Computed values

formula & space group & theory & result \\
\hline
MgHg$_4$S$_5$ & I-4m2 & the study of doping limits (r2SCAN+rVV10, against HSE06's band edges) & n-type doping limit below the conduction-band bottom -0.61 eV; p-type doping limit above the valence-band top 0.14 eV \\
aluminium arsenite & R-3 & the study of doping limits (r2SCAN+rVV10, against HSE06's band edges) & n-type doping limit below the conduction-band bottom 1.45 eV; p-type doping limit above the valence-band top 0.50 eV \\
schafarzikite-type MgSb$_2$O$_4$ & - & the study of doping limits (r2SCAN, against HSE06's band edges) & n-type doping limit below the conduction-band bottom 0.02 eV; p-type doping limit above the valence-band top 0.97 eV \\
LiSrBi & Pnma & the study of doping limits (r2SCAN, against HSE06's band edges) & n-type doping limit below the conduction-band bottom -0.253 eV; p-type doping limit above the valence-band top -0.93 eV \\
Ag$_2$HgSnSe$_3$S & Cm & the study of doping limits (r2SCAN+rVV10, against HSE06's band edges) & n-type doping limit below the conduction-band bottom -0.11 eV; p-type doping limit above the valence-band top 0.27 eV \\
Mg$_2$ZnAs$_2$ & P3m1 & the study of doping limits (r2SCAN, against HSE06's band edges) & n-type doping limit below the conduction-band bottom 0.20 eV; p-type doping limit above the valence-band top -0.38 eV \\
CuAlSiSe$_4$ & I-4 & the study of doping limits (r2SCAN+rVV10, against HSE06's band edges) & n-type doping limit below the conduction-band bottom 1.509 eV; p-type doping limit above the valence-band top 0.39 eV \\
Th2S3-type dititanium trioxide & - & the study of doping limits (r2SCAN, against HSE06's band edges) & n-type doping limit below the conduction-band bottom -0.831 eV; p-type doping limit above the valence-band top -1.24 eV \\
aluminium nitride & - & the study of doping limits (r2SCAN, against HSE06's band edges) & n-type doping limit below the conduction-band bottom -0.21 eV; p-type doping limit above the valence-band top 0.23 eV \\
GaAlO3 & Pna21 & the study of doping limits (r2SCAN, against HSE06's band edges) & n-type doping limit below the conduction-band bottom 0.47 eV; p-type doping limit above the valence-band top 1.68 eV \\
SrGaAlTe$_4$ & P4/nbm & the study of doping limits (r2SCAN+rVV10, against HSE06's band edges) & n-type doping limit below the conduction-band bottom -0.16 eV; p-type doping limit above the valence-band top 0.22 eV \\
SrPbCdO4 & P2/m & the study of doping limits (r2SCAN, against HSE06's band edges) & n-type doping limit below the conduction-band bottom -0.60 eV; p-type doping limit above the valence-band top 1.45 eV \\
ZnAl2O4 spinel & Fd-3m & the study of doping limits (r2SCAN, against HSE06's band edges) & n-type doping limit below the conduction-band bottom 0.60 eV; p-type doping limit above the valence-band top 1.81 eV \\
Pb$_3$Bi$_2$Se$_6$ & R-3m & the study of doping limits (r2SCAN+rVV10, against HSE06's band edges) & n-type doping limit below the conduction-band bottom 0.04 eV; p-type doping limit above the valence-band top 0.24 eV \\
La$_2$HgO$_2$S$_2$ & P4$_2$/nmc & the study of doping limits (r2SCAN, against HSE06's band edges) & n-type doping limit below the conduction-band bottom 0.767 eV; p-type doping limit above the valence-band top 0.77 eV \\
GeSiS$_4$ & I-4 & the study of doping limits (r2SCAN, against HSE06's band edges) & n-type doping limit below the conduction-band bottom 0.38 eV; p-type doping limit above the valence-band top 0.20 eV \\
Zn$_3$TeS$_2$ & Cc & the study of doping limits (r2SCAN+rVV10, against HSE06's band edges) & n-type doping limit below the conduction-band bottom 0.26 eV; p-type doping limit above the valence-band top -0.34 eV \\
Sc$_2$Se$_2$S & C2/m & the study of doping limits (r2SCAN, against HSE06's band edges) & n-type doping limit below the conduction-band bottom -0.47 eV; p-type doping limit above the valence-band top 0.28 eV \\
BaCu$_2$GeS$_4$ & P3$_1$21 & the study of doping limits (r2SCAN+rVV10, against HSE06's band edges) & n-type doping limit below the conduction-band bottom 1.05 eV; p-type doping limit above the valence-band top 0.15 eV \\
θ-Al2O3 & C2/m & the study of doping limits (r2SCAN, against HSE06's band edges) & n-type doping limit below the conduction-band bottom 0.47 eV; p-type doping limit above the valence-band top 0.48 eV \\
LaAgCdAs$_2$ & P3m1 & the study of doping limits (r2SCAN, against HSE06's band edges) & n-type doping limit below the conduction-band bottom 0.407 eV; p-type doping limit above the valence-band top 0.12 eV \\
calcium diazide & Fddd & the study of doping limits (r2SCAN, against HSE06's band edges) & n-type doping limit below the conduction-band bottom -0.06 eV; p-type doping limit above the valence-band top 2.86 eV \\
Zn$_2$Si$_2$As$_3$P & C2 & the study of doping limits (r2SCAN, against HSE06's band edges) & n-type doping limit below the conduction-band bottom 0.32 eV; p-type doping limit above the valence-band top -0.28 eV; lower doping limit -0.28 eV \\
hexaindium heptasulfide & P2$_1$/m & the study of doping limits (r2SCAN, against HSE06's band edges) & n-type doping limit below the conduction-band bottom 0.60 eV \\
BiTa3O9 & P21/m & the study of doping limits (r2SCAN, against HSE06's band edges) & n-type doping limit below the conduction-band bottom 1.24 eV; p-type doping limit above the valence-band top 1.73 eV \\
Ga$_2$SiS & I-42d & the study of doping limits (r2SCAN, against HSE06's band edges) & n-type doping limit below the conduction-band bottom 0.57 eV; p-type doping limit above the valence-band top 0.46 eV \\
magnesium telluride & F-43m & the study of doping limits (r2SCAN, against HSE06's band edges) & n-type doping limit below the conduction-band bottom -0.12 eV; p-type doping limit above the valence-band top 0.26 eV; lower doping limit -0.12 eV \\
Sr$_2$MgBi$_2$ & Cmc2$_1$ & the study of doping limits (r2SCAN+rVV10, against HSE06's band edges) & n-type doping limit below the conduction-band bottom -0.33 eV; p-type doping limit above the valence-band top -0.05 eV; higher doping limit -0.05 eV \\
dicopper sulfide & P4$_3$2$_1$2 & the study of doping limits (r2SCAN, against HSE06's band edges) & n-type doping limit below the conduction-band bottom 0.64 eV; p-type doping limit above the valence-band top -0.16 eV; lower doping limit -0.16 eV \\
Ba$_2$CdTe$_3$ & Pnma & the study of doping limits (r2SCAN, against HSE06's band edges) & n-type doping limit below the conduction-band bottom 0.33 eV; p-type doping limit above the valence-band top -0.26 eV; lower doping limit -0.26 eV \\
diaspore (aluminum oxide hydroxide) & - & the study of doping limits (r2SCAN, against HSE06's band edges) & n-type doping limit below the conduction-band bottom 3.52 eV; p-type doping limit above the valence-band top 1.00 eV \\
Sn$_4$SeBr$_6$ & Cm & the study of doping limits (r2SCAN+rVV10, against HSE06's band edges) & n-type doping limit below the conduction-band bottom 1.40 eV \\